Simulation summary

harmonic transition-state theory on rev-vdW-DF2 gives cyclo[CH(SiI3)CHCHCHCH](ads) → C5H5(ads) + SiI3(ads) over Si-terminated NiSi2 (111) (remark: this method missed its lab check on barriers; a lower path, on which other bonds change too, may exist) a log10 of the forward rate constant in s⁻¹ (200 °C) of -0.4, a log10 of the forward rate constant in s⁻¹ (300 °C) of 2.3, a log10 of the forward rate constant in s⁻¹ (400 °C) of 4.1, a log10 of the backward rate constant in s⁻¹ (300 °C, per site at unit coverages) of -2.6 and a log10 of the reaction probability per collision from the gas (300 °C) of -3.4.
harmonic transition-state theory on optB88-vdW//rev-vdW-DF2 predicts that the reaction NH3* → NH2* + H* on Al/Rh-terminated RhAl(110) (remark: the same calculation in rev-vdW-DF2 missed its lab check on barriers) has a log10 of the forward rate constant in s⁻¹ (200 °C) of 3.1, a log10 of the forward rate constant in s⁻¹ (300 °C) of 4.8, a log10 of the forward rate constant in s⁻¹ (400 °C) of 5.9, a log10 of the backward rate constant in s⁻¹ (300 °C, per site at unit coverages) of 3.4 and a log10 of the reaction probability per collision from the gas (300 °C) of -3.8.
harmonic transition-state theory on rev-vdW-DF2 gives the reaction cyclo[CH(O)CHCH2CHCHCH]* + O* → cyclo[CCH(O)CHCHCHCH2]* + OH* on Rh(211) (remark: this method missed its lab check on barriers) a log10 of the forward rate constant in s⁻¹ (200 °C, per site at unit coverages) of 3.2, a log10 of the forward rate constant in s⁻¹ (300 °C, per site at unit coverages) of 4.9, a log10 of the forward rate constant in s⁻¹ (400 °C, per site at unit coverages) of 6.2 and a log10 of the backward rate constant in s⁻¹ (300 °C, per site at unit coverages) of 1.0.
harmonic transition-state theory on RPBE//rev-vdW-DF2 gives AlClI* → AlCl* + I* on the Al-terminated Al3Ti(110) surface a log10 of the forward rate constant in s⁻¹ (200 °C) of 10.7, a log10 of the forward rate constant in s⁻¹ (300 °C) of 11.0, a log10 of the forward rate constant in s⁻¹ (400 °C) of 11.3 and a log10 of the backward rate constant in s⁻¹ (300 °C, per site at unit coverages) of 12.0.
harmonic transition-state theory on r²SCAN+rVV10//rev-vdW-DF2 gives the reaction Ru(cyclo[C(CH(CH3)2)CHCHC(CH2)CHCH])(tmm)* → Ru(tmm)* + cyclo[C(CH(CH3)2)CHCHC(CH2)CHCH]* on Ru(0001) (tmm: trimethylenemethane) (remark: the same calculation in rev-vdW-DF2 missed its lab check on barriers; close to its periodic image, so may depend on the cell's size; the barrier may be too low, as DFT didn't follow the whole path) a log10 of the forward rate constant in s⁻¹ (200 °C) of 3.8, a log10 of the forward rate constant in s⁻¹ (300 °C) of 5.3, a log10 of the forward rate constant in s⁻¹ (400 °C) of 6.3 and a log10 of the backward rate constant in s⁻¹ (300 °C, per site at unit coverages) of 3.1.
harmonic transition-state theory on rev-vdW-DF2 predicts that the surface reaction CCHCHC_ads → CHCHC_ads + C_ads over Mo(321) (remark: this method missed its lab check on barriers) has a log10 of the forward rate constant in s⁻¹ (200 °C) of 4.5, a log10 of the forward rate constant in s⁻¹ (300 °C) of 6.0, a log10 of the forward rate constant in s⁻¹ (400 °C) of 7.0 and a log10 of the backward rate constant in s⁻¹ (300 °C, per site at unit coverages) of 5.5.
harmonic transition-state theory on r²SCAN+rVV10//rev-vdW-DF2 gives SiH2N(C(CH3)(NCH3))(CH3)* → Me-amd* + SiH2* on the Ni/Si-terminated NiSi(111) surface (Me-amd: N,N'-dimethylacetamidinate) (remark: the same calculation in rev-vdW-DF2 missed its lab check on barriers) a log10 of the forward rate constant in s⁻¹ (200 °C) of 3.8, a log10 of the forward rate constant in s⁻¹ (300 °C) of 5.6, a log10 of the forward rate constant in s⁻¹ (400 °C) of 6.9 and a log10 of the backward rate constant in s⁻¹ (300 °C, per site at unit coverages) of 3.3.
harmonic transition-state theory on RPBE//rev-vdW-DF2 gives Ti(CH3)* → Ti* + CH3* on the N/Ti-terminated (100) surface of TiN a log10 of the forward rate constant in s⁻¹ (200 °C) of 1.5, a log10 of the forward rate constant in s⁻¹ (300 °C) of 3.5, a log10 of the forward rate constant in s⁻¹ (400 °C) of 5.0 and a log10 of the backward rate constant in s⁻¹ (300 °C, per site at unit coverages) of 11.0.
harmonic transition-state theory on RPBE//rev-vdW-DF2 gives the elementary step CCCH2CH(O)O* + * → CCCH2CHO* + O* on W(110) a log10 of the forward rate constant in s⁻¹ (200 °C) of 8.4, a log10 of the forward rate constant in s⁻¹ (300 °C) of 9.3, a log10 of the forward rate constant in s⁻¹ (400 °C) of 10.0 and a log10 of the backward rate constant in s⁻¹ (300 °C, per site at unit coverages) of 2.0.
harmonic transition-state theory on optB88-vdW//rev-vdW-DF2 predicts that C2H5* dissociation to CH3* and CH2* on the silicon-terminated (021) surface of C49-phase TiSi2 (a < c < b setting) (remark: the same calculation in rev-vdW-DF2 missed its lab check on barriers) has a log10 of the forward rate constant in s⁻¹ (200 °C) of -8.0, a log10 of the forward rate constant in s⁻¹ (300 °C) of -4.2, a log10 of the forward rate constant in s⁻¹ (400 °C) of -1.5 and a log10 of the backward rate constant in s⁻¹ (300 °C, per site at unit coverages) of -5.4.
harmonic transition-state theory on r²SCAN+rVV10//rev-vdW-DF2 gives the reaction Mo((CH3)3CN)2(N(CH3)2)(NH2)* → Mo((CH3)3CN)2(HN(CH3)2)(NH)* on Mo/N-terminated β-Mo2N(001) (remark: the same calculation in rev-vdW-DF2 missed its lab check on barriers) a log10 of the forward rate constant in s⁻¹ (200 °C) of -6.8, a log10 of the forward rate constant in s⁻¹ (300 °C) of -3.1, a log10 of the forward rate constant in s⁻¹ (400 °C) of -0.5 and a log10 of the backward rate constant in s⁻¹ (300 °C) of 9.9.
harmonic transition-state theory on RPBE//rev-vdW-DF2 predicts that the reaction Ti(N(CH3)2)2(Cp)* → Ti(N(CH3)2)(Cp)* + N(CH3)2* on Si-terminated TiSi(210) (axes b < c < a) has a log10 of the forward rate constant in s⁻¹ (200 °C) of 12.6, a log10 of the forward rate constant in s⁻¹ (300 °C) of 12.8, a log10 of the forward rate constant in s⁻¹ (400 °C) of 13.0 and a log10 of the backward rate constant in s⁻¹ (300 °C, per site at unit coverages) of 8.4.
harmonic transition-state theory on r²SCAN+rVV10//rev-vdW-DF2 predicts that the reaction Ta(HCl)(NH)Cl4* → Ta(NH)Cl4* + HCl* on N-terminated ε-TaN(10-11) (remark: the same calculation in rev-vdW-DF2 missed its lab check on barriers; a lower path, on which other bonds change too, may exist; a reactant or product has no intact minimum; further bonds break past the saddle) has a log10 of the forward rate constant in s⁻¹ (200 °C) of 6.0, a log10 of the forward rate constant in s⁻¹ (300 °C) of 7.2 and a log10 of the forward rate constant in s⁻¹ (400 °C) of 8.0.
harmonic transition-state theory on r²SCAN+rVV10//rev-vdW-DF2 predicts that the reaction Ir(hfac)(CO)2* + O* → Ir(CO)2* + CF3C(O)2CHC(CF3)O* on Ir(211) (hfac: hexafluoroacetylacetonate) (remark: the same calculation in rev-vdW-DF2 missed its lab check on barriers; the path may rise further; only an estimate, as no saddle converged) has a log10 of the forward rate constant in s⁻¹ (200 °C, per site at unit coverages) of -5.8, a log10 of the forward rate constant in s⁻¹ (300 °C, per site at unit coverages) of -2.3, a log10 of the forward rate constant in s⁻¹ (400 °C, per site at unit coverages) of 0.1 and a log10 of the backward rate constant in s⁻¹ (300 °C, per site at unit coverages) of 0.8.
harmonic transition-state theory on RPBE//rev-vdW-DF2 predicts that the decomposition of adsorbed Ru(CH3C(CH2)CH3)Cl3 into adsorbed RuCl3 and adsorbed CH3C(CH2)CH3 on the Al-terminated (100) surface of RuAl (remark: only an estimate, as no saddle converged) has a log10 of the forward rate constant in s⁻¹ (200 °C) of 7.4, a log10 of the forward rate constant in s⁻¹ (300 °C) of 8.8 and a log10 of the forward rate constant in s⁻¹ (400 °C) of 9.8.
harmonic transition-state theory on rev-vdW-DF2 gives the reaction Al(CH3CH(CH2)CH3)3Cl* → Al(CH3CH(CH2)CH3)3* + Cl* on Al-terminated γ-TiAl(110) (remark: this method missed its lab check on barriers) a log10 of the forward rate constant in s⁻¹ (200 °C) of 6.6, a log10 of the forward rate constant in s⁻¹ (300 °C) of 7.8, a log10 of the forward rate constant in s⁻¹ (400 °C) of 8.7 and a log10 of the backward rate constant in s⁻¹ (300 °C, per site at unit coverages) of 10.1.
harmonic transition-state theory on optB88-vdW//rev-vdW-DF2 predicts that the elementary step SiCl3I* → SiCl2I* + Cl* on the Si-terminated (011) surface of IrSi (axes b < a < c) (remark: the same calculation in rev-vdW-DF2 missed its lab check on barriers; further bonds break past the saddle) has a log10 of the forward rate constant in s⁻¹ (200 °C) of 6.1, a log10 of the forward rate constant in s⁻¹ (300 °C) of 7.2, a log10 of the forward rate constant in s⁻¹ (400 °C) of 8.0, a log10 of the backward rate constant in s⁻¹ (300 °C, per site at unit coverages) of -7.5 and a log10 of the reaction probability per collision from the gas (300 °C) of -3.7.
harmonic transition-state theory on r²SCAN+rVV10//rev-vdW-DF2 predicts that the reaction N2* → 2 N* on Si-terminated hexagonal MoSi2(10-11) (remark: the same calculation in rev-vdW-DF2 missed its lab check on barriers; the surface itself rearranges) has a log10 of the forward rate constant in s⁻¹ (200 °C) of 5.0, a log10 of the forward rate constant in s⁻¹ (300 °C) of 6.3 and a log10 of the forward rate constant in s⁻¹ (400 °C) of 7.2.
harmonic transition-state theory on optB88-vdW//rev-vdW-DF2 predicts that the reaction AlH3(N(CH3)3)* → AlH3* + N(CH3)3* on Al/Ni-terminated NiAl(110) precovered with 2.4 acac per nm² (1.64 nm² cell, acac: acetylacetonate) (remark: the same calculation in rev-vdW-DF2 missed its lab check on clean surfaces' barriers; may be too fast, as any rise to the separated fragments isn't counted) has a log10 of the forward rate constant in s⁻¹ (200 °C) of 8.9, a log10 of the forward rate constant in s⁻¹ (300 °C) of 9.7, a log10 of the forward rate constant in s⁻¹ (400 °C) of 10.4 and a log10 of the reaction probability per collision from the gas (300 °C, if the layer doesn't block it) of 0.0.
harmonic transition-state theory on r²SCAN+rVV10//rev-vdW-DF2 gives the reaction Cu(P(CH3)3)(acac)* + O* → Cu(CH3C(O)CHC(CH2)O)(P(CH3)3)* + OH* on Cu(111) (acac: acetylacetonate) (remark: the same calculation in rev-vdW-DF2 missed its lab check on barriers) a log10 of the forward rate constant in s⁻¹ (200 °C, per site at unit coverages) of 8.9, a log10 of the forward rate constant in s⁻¹ (300 °C, per site at unit coverages) of 9.5, a log10 of the forward rate constant in s⁻¹ (400 °C, per site at unit coverages) of 9.9 and a log10 of the backward rate constant in s⁻¹ (300 °C, per site at unit coverages) of 5.9.
harmonic transition-state theory on optB88-vdW//rev-vdW-DF2 gives the elementary step Co(CH2CHCH2)* + * → Co(CH2CHCH)* + H* on Co(0001) (remark: the same calculation in rev-vdW-DF2 missed its lab check on barriers) a log10 of the forward rate constant in s⁻¹ (200 °C) of 7.5, a log10 of the forward rate constant in s⁻¹ (300 °C) of 8.5, a log10 of the forward rate constant in s⁻¹ (400 °C) of 9.2 and a log10 of the backward rate constant in s⁻¹ (300 °C, per site at unit coverages) of 7.8.
harmonic transition-state theory on rev-vdW-DF2 gives SiHCl3* → SiCl3* + H* on the Si-terminated Mo5Si3(110) surface (remark: this method missed its lab check on barriers; the saddle is mainly another motion than the bond's breaking) a log10 of the forward rate constant in s⁻¹ (200 °C) of 11.5, a log10 of the forward rate constant in s⁻¹ (300 °C) of 11.7, a log10 of the forward rate constant in s⁻¹ (400 °C) of 11.7, a log10 of the backward rate constant in s⁻¹ (300 °C, per site at unit coverages) of 1.2 and a log10 of the reaction probability per collision from the gas (300 °C) of -1.1.
harmonic transition-state theory on r²SCAN+rVV10//rev-vdW-DF2 gives the elementary step CH2CH* + O* → CH2C* + OH* on Pt(111) (remark: the same calculation in rev-vdW-DF2 missed its lab check on barriers) a log10 of the forward rate constant in s⁻¹ (200 °C, per site at unit coverages) of -1.1, a log10 of the forward rate constant in s⁻¹ (300 °C, per site at unit coverages) of 1.5, a log10 of the forward rate constant in s⁻¹ (400 °C, per site at unit coverages) of 3.3 and a log10 of the backward rate constant in s⁻¹ (300 °C, per site at unit coverages) of -1.2.
harmonic transition-state theory on r²SCAN+rVV10//rev-vdW-DF2 gives SiHCl3* → SiCl3* + H* on the Si-terminated NbSi2(10-12) surface (remark: the same calculation in rev-vdW-DF2 missed its lab check on barriers; the saddle is mainly another motion than the bond's breaking) a log10 of the forward rate constant in s⁻¹ (200 °C) of 10.7, a log10 of the forward rate constant in s⁻¹ (300 °C) of 10.9, a log10 of the forward rate constant in s⁻¹ (400 °C) of 11.1, a log10 of the backward rate constant in s⁻¹ (300 °C, per site at unit coverages) of 3.3 and a log10 of the reaction probability per collision from the gas (300 °C) of -1.9.